Calculated properties

Calculations on a surface Hf atom (bonded to 6 O and H; 1.6 Å below the adsorbate-free surface's top heavy atom) beside reacted SiH3Cl (split into SiH3 (on Hf and O) and Cl (on Hf)) on hydroxylated monoclinic HfO2(-111), with 2.3 terminal OH and 2.3 bridging OH per nm² (coverage 0.76 per nm²) with r2SCAN ΔSCF on r2SCAN+rVV10 geometries (remark: its lab check passed, but had no case like this; its calibration, in a metal, may not carry over; other products may be lower; less sure for a transition metal in a compound) yield a Hf 4f7/2 core-electron binding energy (CEBE) from the adsorbate-free substrate's vacuum level on a scale anchored to one measured line of 21.51 eV.
Calculations on the reaction SiHF3* → SiF3* + H* on Si/Ti-terminated C54-TiSi2(131) (axes a < b < c) with RPBE//rev-vdW-DF2 (remark: no saddle, as the path falls straight to the products) yield a maximum energy along the proposed reaction path, relative to the adsorbed reactant of 0.01 eV and a maximum energy along the proposed reaction path, relative to the gas-phase reactant of -0.45 eV.
Calculations on gaseous BCl(OMe) (name: chloro(methoxo)boron) with ωB97M-V//ωB97X-D3(BJ) yield a weight of B-centered 2s orbitals in the relaxed anion's excess-electron orbital of 42 %, a weight of B-centered 2p orbitals in the relaxed anion's excess-electron orbital of 29 %, a weight of Cl-centered 3p orbitals in the relaxed anion's excess-electron orbital of 11 %, a weight of O-centered 2p orbitals in the relaxed anion's excess-electron orbital of 5 %, a portion of the geometry-optimised anion's extra-electron orbital falling outside the shells occupied in the free atoms of 10 % and a √⟨r²⟩ of the excess-electron orbital at the anion's equilibrium structure of 1.8 angstrom.
Calculations on a C atom (in C4H10NSi; bonded to 2 H, N and C; one of 2 alike) of reacted SiH3(NEt2) (split into C4H10NSi (on Ru) and 3 × H (on Ru)) on adsorbate-free Ru (0001) facet (coverage = 0.99/nm2) with RPBE ΔSCF on r2SCAN+rVV10 geometries (remark: not checked against measurements; other products may be lower) yield a core-level C 1s binding-energy shift (relative to C bonded to 2 H, N and C in gaseous SiH3(NEt2), after adding the adsorbate-free surface's work function) of -1.10 eV.
With r2SCAN+rVV10, we obtain for an O atom (bonded to Ru) of intact adsorbed RuO4 on Ir(111), with a quarter layer of O in fcc hollows (2×2) (coverage 0.98 per nm²) (remark: a bond of the surface opens) a d_O-Ru of 1.67 angstrom and a height along the surface normal, measured from the adsorbate-free slab's topmost heavy atom of 3.2 angstrom.
With DD-r2SCAN, we obtain for Ni on Al's site in wurtzite AlN (P63mc) (net spin 3 μB at charge 0 and 2 μB at charge -1) an acceptor level (0/-1) above E_v of 2.51 eV and an acceptor level (0/-1) below E_c of 4.13 eV.
Calculations on gaseous SnCl3(OiPr) (name: trichloro(isopropoxo)tin) with ωB97X-D3(BJ) yield a q_Hirshfeld(Sn) of 0.61 e, a Hirshfeld charge on each Cl atom of -0.16 e and a Hirshfeld charge on the isopropoxide ligand of -0.15 e.
Calculations on the reaction Si-CH3 + HBr → Si-Br + CH4 of one molecule with one Si-CH3 bond in amorphous SiCN:H dielectric whose H atomic fraction is 39% (represented by Si36N22C28H54) (attack on Si bonded to 2 N and 2 C, cleaving one 1.87 Å bond to C that carries 3 H and 1 Si, at 110°, 111° and 113° to that bond, site chosen for low product energy) with rev-vdW-DF2 on r2SCAN+rVV10 geometries (remark: barely checked against measurements; the glass is a bond-switching model; probably about 0.2 eV too low, to judge by coupled cluster on molecules) yield an energy of the activated complex relative to the free gas and the bare glass of 0.77 eV and an activation energy E_a from the lowest-energy pre-reaction state at the bond of 0.50 eV.
Calculations on rock salt GaN with Zn on 16.7% of the cation sites and Hf on 16.7% of the cation sites (stress-free, one quasi-random Ga32Zn8Hf8N48 cell) with r2SCAN+rVV10 yield an effective coordination number around Ga of 5.8, a mean bond length at Ga sites of 2.120 angstrom, an effective coordination number around Hf of 5.9, a mean bond length at Hf sites of 2.175 angstrom, an effective coordination number around Zn of 5.8 and a mean bond length at Zn sites of 2.196 angstrom.
Calculations on the reaction [C2H3O2]* + HfI4 → I* + [C2H3O2]HfI3 at a full inhibitor layer of acetic acid (bound by AcOH + NH2* → C2H3O2* + NH3; 4.3 per nm²), less one molecule per cell, on amorphous Si3N4 surface with 4.3 NH2 nm⁻² and 4.3 NH nm⁻² (surface cell area 1.16 nm²) with r2SCAN+rVV10 (remark: one patch of a glass that a learned potential made; the slab has a lower form) yield a Bader charge of the reacting Si atom at the transition state of 2.95 e, a Bader charge of the reacting O atom at the transition state of -1.31 e, a Bader charge of the reacting Hf atom at the transition state of 2.23 e and a Bader charge of the reacting I atom at the transition state of -0.48 e.
With r2SCAN+rVV10, we obtain for a top Si atom (originally bonded to 3 O and 1 F) carrying 1 I (the surface has 1 F fewer) on a-SiO2 with 4.1 F/nm² (1.45 nm² supercell) (remark: one patch of a glass that a learned potential made) a Bader net atomic charge (NAC) of Si of 3.16 e, an outward shift of the Si atom of 0.02 angstrom, a shortest bond length between the Si atom and the surface of 1.62 angstrom and a number of bonds still linking the Si atom to the surface of 3.
With transition-state theory on rev-vdW-DF2//r2SCAN+rVV10, we obtain for the reaction O-H* + B2H6 → O-B2H5* + H2 on amorphous Al2O3 surface bearing 7.2 OH groups per nm² (at a gas pressure of 10 Pa, in a 1.11 nm² simulation cell) (remark: this method missed its lab check on sticking probabilities; a higher saddle may lie on the way; includes a surface proton's move; one patch of a glass that a learned potential made; other bonds change too; the slab has a lower form) an Arrhenius activation energy of the surface reaction starting from the adsorbed state at 250 °C of 0.62 eV and a log10 of the rate constant from the adsorbed state in s⁻¹ at 250 °C of 5.8.
Calculations on an In atom (bonded to 5 O; 3.77 Å from the defect) at an O vacancy (charge 0; the missing O was bonded to 1 In, 1 Ga and 1 Zn; nearest metals Ga at 1.8 Å, In at 2.1 Å, Zn at 2.4 Å, Ga at 2.8 Å and Ga at 3.2 Å) in InGaZnO4 with an amorphous structure with LAK on r2SCAN geometries (remark: such values missed their lab check, which had only other elements; a learned potential made the glass; it may ionize in a larger cell) yield a C_Q (e²qQ/h) of ¹¹⁵In of 115 MHz.
With HSE06-D3(BJ)//r2SCAN+rVV10 with a ωB97M-V cluster correction, we obtain for the reaction B2H6(g) → BH3* + BH3(g) (dissociative adsorption) at two bonded surface atoms (bare Si and bare Si) on otherwise H-covered Si(110) (1.25 nm² cell) (remark: not checked against measurements) a pre-reaction adsorption energy, negative when bound of -0.36 eV and a ΔE_rxn from the separated reactants to the separated products of 0.18 eV.
With HSE06, we obtain for antiperovskite Ni3InN (r²SCAN geometry) a ballistic conductance per unit area across the (001) plane of 0.352 ×10¹⁵ S/m², a ballistic conductance per unit area across the (110) plane of 0.362 ×10¹⁵ S/m² and a ballistic conductance per unit area across the (111) plane of 0.371 ×10¹⁵ S/m².
With B3LYP-D4/C-PCM, we obtain for the second transition state in the aqueous cleavage of the Si-N bond of Si(OH)3-NH2 (a cluster model of silicon nitride) by acid hydrolysis with H3O⁺ (4 further explicit waters, etchant at 1 mol/L, associative path; at this point: H transfer) a Si–N(leaving group) distance of 1.957 angstrom and an imaginary frequency magnitude of 509 cm⁻¹.
With HSE06 on r2SCAN geometries, we obtain for a Zn atom (neighbours O at 1.92, 1.97, 1.99 and 2.02 Å; nearest metal Zn at 2.71 Å; 2.52 Å from the defect) at interstitial H (charge +1; as a hydroxyl; nearest metals Zn at 2.4 Å, Zn at 2.4 Å, Zn at 2.4 Å, Zn at 2.5 Å and Zn at 2.5 Å) in amorphous indium-zinc oxide (1:5 In:Zn) (remark: such values missed their lab check; a learned potential made the glass) a C_Q(⁶⁷Zn) of -17.6 MHz and an EFG tensor asymmetry of 0.53.
With ωB97M(2)//PBE0-D3(BJ), we obtain for the gas-phase reaction HfCl3(acac) → HfCl2(acac) + Cl (acac: acetylacetonato) (remark: not checked against measurements) a bond dissociation enthalpy (BDE) at 298 K of 428.4 kJ/mol.
Calculations on gaseous Ru(PhEt)(chd) (10 Pa in 100 Pa of N2, PhEt: ethylbenzene, chd: 1,3-cyclohexadiene) with unimolecular rate theory on ωB97M-V//PBE0-D3(BJ) (remark: this method missed its lab check on main-group rates; faster routes may be missing; unsure, as CCSD(T) disagrees) yield a lg(k_upper / s⁻¹) at 100 °C, one-step unimolecular decomposition, sum over channels of -22.6, a lg(k_upper / s⁻¹) at 200 °C, one-step unimolecular decomposition, sum over channels of -13.6, a lg(k_upper / s⁻¹) at 300 °C, one-step unimolecular decomposition, sum over channels of -7.7, a lg(k_upper / s⁻¹) at 400 °C, one-step unimolecular decomposition, sum over channels of -3.6 and a lower bound on the temperature at which the total one-step unimolecular decomposition rate reaches 0.01 s⁻¹ of 450 °C.
Calculations on an In atom (neighbours O at 2.03, 2.10, 2.16, 2.20 and 2.25 Å; nearest metal In at 3.32 Å; 2.56 Å from the defect) at interstitial H (charge +1; as a hydroxyl; nearest metals In at 2.6 Å, In at 2.7 Å, In at 2.8 Å, In at 2.9 Å and In at 3.1 Å) in amorphous In2O3 with LAK ΔSCF on r2SCAN geometries (remark: not checked against measurements; a learned potential made the glass; without the cell's charged background, about 0.2 eV higher per unit of positive charge) yield an E_B(In 3d) − ⟨E_B(In 3d, defect-free film)⟩ of 0.37 eV.
Calculations on a free-standing β-Ga2O3 (100) slab (C2/m phase) with 6 cation layers (indices based on a 12.2 × 3.0 × 5.8 Å unit cell, 2×1 supercell, coverage of 4 HF per 35 Å² on each side) with one-shot HSE06 on r2SCAN+rVV10 orbitals and geometries (remark: this method missed its lab check; some molecules are loosely bound and turn easily; sensitive to the arrangement of H; the k-mesh can miss a band edge) yield an ionisation energy I from bulk E_v (mean of top and bottom faces) of 9.18 eV.
Calculations on Al(Me-amd)Cl2(ads) → AlCl2(ads) + Me-amd(ads) on IrAl(110) (Al/Ir-terminated) (Me-amd: N,N'-dimethylacetamidinate) with RPBE//rev-vdW-DF2 (remark: this method puts whole depositions too far uphill) yield a reaction energy with each species adsorbed separately of -0.13 eV.
With PBE0-D3(BJ)//ωB97X-D3(BJ), we obtain for the gas-phase dissociative ionization e⁻ + Zr(SH)4 → Zr(SH)3⁺ + SH + 2 e⁻ (remark: not checked against measurements) a 0 K thermochemical threshold energy of 10.75 eV.
Calculations on the gas-phase dissociative ionization e⁻ + iPr → CH3CH + CH3⁺ + 2 e⁻ (parent molecule: isopropyl radical) with r2SCAN-D4//ωB97X-D3(BJ) (remark: not checked against measurements; a ground state's spin is unsure) yield a 0 K thermochemical threshold energy of 14.08 eV.
Calculations on gaseous SnMe3(NSi2H6) (name: (disilylamido)trimethyltin) with B2GP-PLYP-D3(BJ)//ωB97X-D3(BJ) (remark: not checked against measurements) yield an ionisation energy (vertical) of 8.89 eV and an adiabatic ionization energy of 8.33 eV.
Calculations on atomic Co adsorbed on Co/Si-terminated CoSi(100) precovered with 9.4 SiCl per nm² (supercell area of 1.17 nm²) with rev-vdW-DF2 yield a net Bader charge of the adsorbate of -0.44 e, a change in surface work function after adsorption of -0.09 eV and a highest-frequency harmonic mode of the adsorbate of 277 cm⁻¹.
Calculations on Pca2₁ HfO2 with 12.5% Eu on cation sites, compensated by vacancies on 3.12% of O sites (stress-free, Hf28Eu4O62 SQS supercell, one configuration) with LDA (remark: not checked against measurements) yield a mean high-frequency relative permittivity of 5.03.
With RPBE, we obtain for the asymmetric 51.7° grain boundary (6 -8 5)/(2 0 -1) (Σ25) in fluorite CoSi2 (remark: not checked against measurements; may depend on the cell's size) an excess energy of the grain boundary per unit area of 1.05 J/m2.
With ωB97M-V//ωB97X-D3(BJ), we obtain for vapor-phase Te(SiH3)2 splitting into neutral Te(SiH3) and SiH3 fragments (remark: not checked against measurements) a BDE at 0 K of 2.68 eV.
Calculations on a free-standing (001) film of 6 cation layers cut from monoclinic (P21/c) HfO2 (2×1 cell, bare, doped with 1 Si for Hf per 53 Å² cell, dopants in the outermost cation layer) with one-shot HSE06 on r2SCAN+rVV10 orbitals and geometries (remark: not checked against measurements; includes a lasting rearrangement of the host) yield a solution energy with α-cristobalite consumed and monoclinic HfO2 released of -0.312 eV per Si.
With harmonic transition-state theory on RPBE//rev-vdW-DF2, we obtain for *MoCl5 + *B → *MoCl4 + *BCl on Mo(110) (remark: a lower path, on which other bonds change too, may exist; only an estimate, as no saddle converged) a log10 of the forward rate constant in site⁻¹ s⁻¹ at 200 °C and unit coverages of 5.6, a log10 of the forward rate constant in site⁻¹ s⁻¹ at 300 °C and unit coverages of 6.9, a log10 of the forward rate constant in site⁻¹ s⁻¹ at 400 °C and unit coverages of 7.9 and a log10 of the site-normalized backward rate constant in s⁻¹ at unit coverages, 300 °C of -1.9.
Calculations on Mo(NMe2)4 adsorbed on diamond(100)-(2×1), with one H on each dimer atom (adsorbed as the whole molecule, 0.99 per square nanometre) with RPBE-D3//r2SCAN+rVV10 (remark: not checked against measurements) yield an adsorption energy, negative when adsorption is favourable of -0.61 eV.